{"formula": "HfO2 on InGaZn4O7 (both amorphous)", "case": "O atom (bonded to 3 Zn at 1.97 to 2.06 Å and 1 In at 2.07 Å; 4.4 Å from the defect's centre; 2.8 Å into the amorphous InGaZn4O7 from the interface) at an O vacancy (charge +2; 0.6 Å into the amorphous InGaZn4O7 from the interface) in a stack", "xc": "r2SCAN ΔSCF on HSE06 geometries", "remark": "atoms' shifts narrowly missed their lab check; one small model of the interface; includes a wider rearrangement of the stack", "O 1s binding energy shift relative to the average inside the defect-free amorphous InGaZn4O7 [eV]": 0.31}
{"formula": "gas-phase abstraction Ti(N(CH3)2)2Cl2 + SiCl3 → Ti(N(CH3)2)2Cl + SiCl4", "xc": "transition-state theory with Eckart tunneling on PW6B95-D3(BJ)//ωB97X-D3(BJ)", "remark": "not checked against measurements; overstated, as the saddle lies below the reactants", "log₁₀[k_∞(100 °C)/(cm³ molec⁻¹ s⁻¹)]": -15.4, "log₁₀[k_∞(200 °C)/(cm³ molec⁻¹ s⁻¹)]": -15.6, "log₁₀[k_∞(300 °C)/(cm³ molec⁻¹ s⁻¹)]": -15.7, "log₁₀[k_∞(400 °C)/(cm³ molec⁻¹ s⁻¹)]": -15.8}
{"formula": "F on the O site at the 180° domain boundary on the (21-30) plane in wurtzite ZnO", "case": "IDB* domain wall, kink-to-kink distance 2½ cells, step carried by the kinks already present, charge state q = +1, planar defect density of 1 per 89 Å² of wall", "xc": "PBEsol on r2SCAN+rVV10 geometries", "remark": "not checked against measurements", "domain-wall motion barrier without the defect, for the same wall area [eV]": 0.482}
{"formula": "amorphous Si2N2O with 1.7 NH2, 3.4 OH and 3.4 NH per nm²", "case": "surface O atom (bonded to Si, and to B of the adsorbate; 1.0 Å below the adsorbate-free surface's top heavy atom) beside intact adsorbed BCl3, coverage 0.85 per nm²", "xc": "r2SCAN+rVV10", "remark": "one small patch, and a learned potential made the glass; the surface is metastable, as it has a lower form; a bond of the surface opens", "d(O–Si) [Å]": 1.61, "interatomic distance of the O-B bond (substrate to adsorbate) [Å]": 1.40}
{"formula": "thermal ALD of cobalt on Co(0001) with Co(CO)3(NO) as the precursor, followed by O2 and then CH3OH", "case": "doses: 10 Pa for 2 s then 100 Pa for 10 s then 100 Pa for 10 s, with 5 s purges", "xc": "a mean-field microkinetic model on RPBE//rev-vdW-DF2 (worse than guessing on published processes)", "remark": "this model missed its lab check; the model has no sink for the precursor's carbon, so any that stays limits growth; unlimited, CVD-like growth from an endless supply of gas", "net Co atom uptake per ALD cycle at 300 °C [atoms/nm²]": 44, "net Co atom uptake per ALD cycle at 400 °C [atoms/nm²]": 110}
{"formula": "an extra Al atom in amorphous GeS2", "case": "charge 0, mean over cells", "xc": "DFT-r2SCAN", "remark": "not checked against measurements; a learned potential made the glass; charge or spin leaves the guest in some cells; the guest binds to a flaw of the glass in some cells; a lower path may be missing", "energy barrier to migrate 10 Å from the most stable site [eV]": 2.99}
{"formula": "Ag interstitial in a-HfSiO4", "case": "energetically preferred site of each cell, arithmetic mean over cells", "xc": "PBEsol on r2SCAN geometries", "remark": "not checked against measurements; a learned potential made the glass", "(2+/+) double donor level above the valence band [eV]": 0.01, "(+/-) transition level above the valence band [eV]": 3.06}
{"formula": "gaseous cyclo[C(CHCHO)CHCHCHCH]", "case": "10 Pa in 100 Pa of N2", "xc": "unimolecular rate theory on CCSD(T)//PBE0-D3(BJ)", "remark": "the same calculation in ωB97M-V missed its lab check on main-group rates; faster routes may be missing", "log10 of the upper limit to the total single-step unimolecular decomposition rate in s⁻¹ at 100 °C": -28.4, "log10 of the upper limit to the total single-step unimolecular decomposition rate in s⁻¹ at 200 °C": -18.8, "log10 of the upper limit to the total single-step unimolecular decomposition rate in s⁻¹ at 300 °C": -12.5, "log10 of the upper limit to the total single-step unimolecular decomposition rate in s⁻¹ at 400 °C": -8.1, "lower-limit temperature for total one-step unimolecular decomposition at 0.01 s⁻¹ [°C]": 615}
{"formula": "Si2H6* dissociation to SiH3SiH2* + H* over Si-precovered, Si-terminated Mo3Si(110) (8.9 adatoms/nm²)", "case": "1.35 nm² surface supercell", "xc": "RPBE//rev-vdW-DF2", "reverse barrier height, E_b,rev, from products at infinite separation on the surface [eV]": 1.46, "E_a,app (from the gas-phase reactant) [eV]": 0.72}
{"formula": "LaF3(0001) facet", "case": "ligand transfer F* + Al(CH3)3 → CH3* + AlF(CH3)2, which hands CH3 to a top La atom (originally bonded to 9 F; already with 2 CH3 in place of as many F), surface unit cell of 1.33 nm²", "xc": "ωB97M-V//r2SCAN+rVV10", "remark": "r2SCAN+rVV10 missed its lab check on barriers; a higher saddle may lie on the way; the barrier may be largely the molecule's release from another site; the ligand ends on another atom", "effective barrier including desorption, defined as the largest rise from any state to a later state [eV]": 2.41}
{"formula": "Sn_5 cluster on H-terminated 4H-SiC(0001) (one H per top-layer Si atom)", "case": "non-reacted adsorption configuration", "xc": "DFT-PBEsol", "remark": "the same calculation in r2SCAN+rVV10 missed its lab check; the flat form may be barely stable, or a saddle", "flat-lying to heaped or upright conversion energy [eV]": -1.17}
{"formula": "vacant Ge site near the interface between a SiO2 layer and the underlying Si0.75Ge0.25(110) held at the in-plane lattice constant of Si", "case": "in Si0.75Ge0.25, 2.6 Å from interface 2, bonded to 4 Si atoms", "xc": "DFT-HSE06", "remark": "one site in one model; includes a wider rearrangement of the stack; the defect moves or rebonds away from this site; not converged with the cell's size; this method missed its lab check; includes rebonding", "Franck–Condon (vertical) charge transition level, 0 → -1, above the Si0.75Ge0.25 valence band edge [eV]": 1.01, "E_relax after vertical transition (0 → -1) [eV]": 0.35, "Franck–Condon (vertical) charge transition level, -1 → 0, above the Si0.75Ge0.25 valence band edge [eV]": 0.27, "E_relax after vertical transition (-1 → 0) [eV]": 0.38, "ΔQ between the relaxed geometries of charge states 0 and -1 [amu^½ Å]": 12.4}
{"formula": "amorphous oxide with a metal composition of In:Ga:Zn = 2:3:1", "case": "O atom (bonded to 1 In, 1 Ga and 2 Zn; 3.31 Å from the defect) at an O vacancy holding one H (charge +1; as H on metal; the missing O was bonded to 1 In, 2 Ga and 1 Zn; nearest metals Ga at 2.0 Å, Zn at 2.1 Å, In at 2.3 Å, Ga at 2.4 Å and Ga at 3.4 Å)", "xc": "LAK on r2SCAN geometries", "remark": "such values missed their lab check; a learned potential made the glass; includes a lasting rearrangement of the glass", "oxygen-17 quadrupolar coupling C_Q [MHz]": -1.32}
{"formula": "Al/Ru-terminated RuAl(110) with adsorbed CH3C(O)CHCCH2", "xc": "optB88-vdW//rev-vdW-DF2", "remark": "the same calculation in rev-vdW-DF2 missed its lab check on binding energies", "harmonic Gibbs free energy of adsorption at 10 Pa and 200 °C [eV]": -1.65, "harmonic Gibbs free energy of adsorption at 10 Pa and 300 °C [eV]": -1.34, "harmonic Gibbs free energy of adsorption at 10 Pa and 400 °C [eV]": -1.03}
{"formula": "the reaction SiH4* → SiH3* + H* on Rh(111) precovered with 11.9 F per nm²", "case": "1.01 nm² cell", "xc": "harmonic transition-state theory on rev-vdW-DF2", "remark": "this method missed its lab check on clean surfaces' barriers", "log₁₀ of the reaction probability per gas-surface collision at 300 °C, without blocking by the layer": -0.9}
{"formula": "initially bare α-Al2O3(1-102), after adsorbing 6.6 HBr per nm²", "case": "1.22 nm² cell", "xc": "r2SCAN+rVV10", "remark": "a rebuilt layer, which a real surface needn't reach; from a provisional projection", "average Al-O back-bond ICOHP before surface modification (bonds that stay intact, surface Al that receives 1 added Br) [eV]": -5.00, "final-state average ICOHP of the unbroken back bonds to O of surface Al atoms having 1 added Br neighbours [eV]": -4.29}
{"formula": "gaseous CoCp(vtms)", "case": "name: (cyclopentadienyl)(vinyltrimethylsilane)cobalt", "xc": "ωB97M-V//ωB97X-D3(BJ)", "cobalt 3d content of the orbital containing the added electron in the relaxed negative ion [%]": 91, "carbon 2p content of the orbital containing the added electron in the relaxed negative ion [%]": 6, "rms radius of the added electron's orbital at the anion equilibrium geometry [Å]": 1.0}
{"formula": "Ga2O3 with an amorphous structure", "case": "O atom (bonded to 3 Ga; 2.60 Å from the defect) at an O vacancy holding two H (charge 0; as two H on metals; the missing O was bonded to 3 Ga; nearest metals Ga at 1.9 Å, Ga at 2.2 Å, Ga at 2.6 Å, Ga at 2.7 Å and Ga at 2.9 Å)", "xc": "LAK on r2SCAN geometries", "remark": "such values missed their lab check; a learned potential made the glass", "oxygen-17 quadrupolar coupling C_Q [MHz]": 5.65}
{"formula": "cubic O3Sc2", "sg": "Ia-3", "case": "titanium hopping between interstitial positions, path: the lowest for long-range travel, charge +2", "xc": "DFT-PBEsol", "remark": "the supercell may bias an open shell's anisotropy; not checked against measurements", "lowest principal component of the activation elastic dipole tensor, transition state minus the orientation average of the ground state (positive if the crystal expands) [eV]": -10.5, "middle eigenvalue of ΔP = P_saddle − ⟨P_ground state⟩, with ⟨ ⟩ the average over orientations (positive for lattice expansion) [eV]": 2.0, "highest principal value of the activation elastic dipole tensor (saddle point minus orientation-averaged ground state, positive for expansion) [eV]": 16.1}
{"formula": "hydroxylated monoclinic HfO2(-111) surface (2.3 terminal OH/nm², 2.3 bridging OH/nm²)", "case": "Cl atom (in Cl5W; bonded to W; Cl-W 2.28 Å; one of 2 alike) of reacted WCl6 (split into Cl5W (on Hf and O) and Cl (on Hf)), adsorption density 0.76 nm⁻²", "xc": "PBEsol ΔSCF on r2SCAN+rVV10 geometries", "remark": "not checked against measurements; other products may be lower; less sure, as electrons probably drifted into a level that the hole pulls down", "Cl 2p3/2 binding energy shift relative to Cl bonded to W in gas-phase WCl6 [eV]": -1.34}
{"formula": "interstitial H near the Ge(001)/Al2O3 interface", "case": "0.5 Å into the amorphous Al2O3 from interface 2, the lower (001) face of Ge against Al2O3, bonded to 1 O at charge +1, bonded to 1 O at charge -1, Fermi level at the VBM of Ge, against H2 molecules", "xc": "HISS", "remark": "one site in one model; the H stays a proton, with its electrons on the stack's own atoms; not converged with the cell's size; not checked against measurements", "defect formation energy E_f for q = -1 [eV]": 0.79}
{"formula": "Q³ α-cristobalite SiO2(101) surface (4.9 SiOH nm⁻²)", "case": "band of the Si-O stretch of OH bonded to Si (mixed with the bend of CH bonded to two C and Hf; the lower in wavenumber of 2 such; 2 modes per cell) at the reacting site after the step O-H* + HfCp(NMe2)3 → O-Hf(C5H5)(NMe2)2* + HNMe2, 1.6 nm² supercell", "xc": "DFT-PBEsol", "remark": "the product may have lower forms", "mean bond distance of the stretching bonds [Å]": 1.639}
{"formula": "gaseous InF3(C2H4)", "case": "name: (ethylene)trifluoroindium", "xc": "binary-encounter-Bethe (BEB) theory on Hartree-Fock orbitals with an ωB97M-V threshold", "remark": "this method missed its lab check", "total electron ionization (EI) cross-section maximum [Å²]": 10.5}
{"formula": "In2O3 with an amorphous structure", "case": "In atom (bonded to 6 O at 2.12 to 2.33 Å), melt-quench model no. 5, without defects", "xc": "LAK on r2SCAN geometries", "remark": "such values missed their lab check, which had only other elements; a learned potential made the glass", "¹¹⁵In quadrupole coupling C_Q (eQV_zz/h) [MHz]": 119}